Q: What does DFT-PBE give for AlGaInP3 in P3m1, #156 (started as P3m1 (form 1))?
A: The lattice constant a is 3.997 Å, the lattice constant c is 39.28 Å, the density is 3.722 g/cm³, the mean distance to the nearest neighbour is 2.414 Å and the shortest distance from Ga to another atom is 2.384 Å.

Q: What does DFT-r2SCAN give for In2Ag2Au in Aea2, #41 (at 4 GPa)?
A: The lattice constant a is 7.399 Å, the lattice constant b is 5.734 Å, the lattice constant c is 9.584 Å, the density is 10.49 g/cm³, the mean distance to the nearest neighbour is 2.741 Å and the shortest distance from Ag to its first shell of neighbours is 2.732 Å.

Q: What does DFT-PBEsol give for ordered KTa0.5Nb0.5O3 in Pm, #6?
A: The lattice constant a is 4.004 Å, the lattice constant b is 3.979 Å, the lattice constant c is 7.986 Å, the density is 5.848 g/cm³, the mean distance to the nearest neighbour is 2.108 Å and the β of the conventional cell is 90.05 °.

Q: What does DFT-PBE give for Co9NbTaTi in Amm2, #38 (-3% uniaxial strain along [001])?
A: The lattice constant a is 3.660 Å, the lattice constant b is 5.118 Å, the lattice constant c is 14.95 Å, the density is 10.11 g/cm³, the mean distance to the nearest neighbour is 2.475 Å and the shortest distance from Ti to its first shell of neighbours is 2.470 Å.